Calculated properties

| compound | system | theory | remark | result |
|---|---|---|---|---|
| In-Ga-Zn oxide (amorphous, 3:1:1 metal atomic ratio) | O atom (bonded to 1 In, 1 Ga and 2 Zn; 3.56 Å from the defect) at an O vacancy (charge +2; the missing O was bonded to 2 In and 2 Zn; nearest metals In at 2.0 Å, In at 2.2 Å, Zn at 2.6 Å, Zn at 2.9 Å and Zn at 3.1 Å) | LAK on r2SCAN geometries | such values missed their lab check; a learned potential made the glass; includes a lasting rearrangement of the glass | NQCC C_Q for ¹⁷O 2.69 MHz |
| amorphous In-Ga oxide (In:Ga = 2:1) | O atom (bonded to 2 In and 1 Ga; 3.19 Å from the defect) at an O vacancy (charge 0; the missing O was bonded to 1 In and 2 Ga; nearest metals In at 1.8 Å, Ga at 1.8 Å, Ga at 2.7 Å, Ga at 3.0 Å and In at 3.6 Å) | LAK on r2SCAN geometries | such values missed their lab check; a learned potential made the glass; the structure isn't a minimum in HSE06; it may ionize in a larger cell; the sign means little, as η is near 1 | NQCC C_Q for ¹⁷O 4.44 MHz |
| amorphous Ga2O3 | O atom (neighbours Ga at 1.87 Å (which has 4 O), Ga at 1.91 Å (4 O), Ga at 1.92 Å (3 O); 3.22 Å from the defect) at an O vacancy (charge 0; the missing O was bonded to 3 Ga; nearest metals Ga at 1.4 Å, Ga at 1.7 Å, Ga at 2.5 Å, Ga at 3.3 Å and Ga at 3.4 Å) | HSE06 on r2SCAN geometries | such values missed their lab check; a learned potential made the glass | NQCC C_Q for ¹⁷O 4.79 MHz; asymmetry η_Q of the quadrupole coupling tensor 0.74 |
| amorphous Ga-Zn oxide (Ga:Zn = 2:1) | O atom (bonded to 3 Ga; 2.76 Å from the defect) at an O vacancy holding two H (charge +2; as one H on metal and a hydroxyl; the missing O was bonded to 2 Ga and 2 Zn; nearest metals Ga at 1.7 Å, Ga at 2.3 Å, Zn at 2.4 Å, Zn at 2.5 Å and Ga at 3.5 Å) | HSE06 on r2SCAN geometries | such values missed their lab check; a learned potential made the glass | NQCC C_Q for ¹⁷O 2.66 MHz |
| In-Ga-Zn oxide (amorphous, 1:3:2 metal atomic ratio) | O atom (bonded to 2 Ga and 1 Zn; 3.71 Å from the defect) at an O vacancy with one H 2.2 Å away (charge -1; as H on metal; the missing O was bonded to 3 Ga; the metals nearest to the vacant site are Ga at 1.6 Å, Ga at 1.6 Å, Ga at 2.5 Å, Ga at 3.2 Å and Ga at 3.3 Å) | LAK on r2SCAN geometries | such values missed their lab check; a learned potential made the glass; metals trap two of the electrons, and in HSE06 such forms are almost never as stable as charge +1 | NQCC C_Q for ¹⁷O 5.47 MHz |
| amorphous Ga-Zn-O with Ga:Zn = 1:1 | O atom (bonded to 4 Zn at 1.94 to 1.99 Å), defect-free, quenched sample 7 | r2SCAN meta-GGA | such values missed their lab check; a learned potential made the glass | NQCC C_Q for ¹⁷O 0.66 MHz; asymmetry η_Q of the quadrupole coupling tensor 0.79 |
| amorphous In-Zn-O with In:Zn = 2:1 | O atom (bonded to 4 In; 3.71 Å from the defect) at an O vacancy (charge +2; the missing O was bonded to 2 In and 2 Zn; nearest metals Zn at 2.1 Å, In at 2.4 Å, Zn at 2.5 Å, In at 2.7 Å and In at 3.2 Å) | LAK on r2SCAN geometries | such values missed their lab check; a learned potential made the glass; the sign means little, as η is near 1 | NQCC C_Q for ¹⁷O -1.88 MHz |
| amorphous In-Ga-O with In:Ga = 1:1 | O atom (bonded to 3 In and 1 Ga; 2.77 Å from the defect) at interstitial H (charge -1; as a hydroxyl; nearest metals Ga at 2.4 Å, In at 2.7 Å, In at 2.8 Å, Ga at 3.0 Å and Ga at 3.1 Å) | r2SCAN meta-GGA | such values missed their lab check; a learned potential made the glass; it may ionize in a larger cell; metals trap two of the electrons, and in HSE06 such forms are almost never as stable as charge +1 | NQCC C_Q for ¹⁷O -1.58 MHz; asymmetry η_Q of the quadrupole coupling tensor 0.47 |